At the r2SCAN+rVV10 level, the band of the bend of CH bonded to two C and Ru (the 3rd highest in wavenumber of 3 such; 5 modes per cell) at the reacting site before the step O-Ru(EtCp)* + N2H4 → O-Ru(NHNH2)* + EtCpH (earlier: Ru(EtCp)(dmpd) binds at O-H and loses dmpd as Hdmpd; dmpd = 2,4-dimethylpentadienyl) on α-cristobalite SiO2(101) surface with 4.9 single silanol groups per nm² (supercell cross-section 1.6 nm²) shows a share of the named motion in the band of 77 %.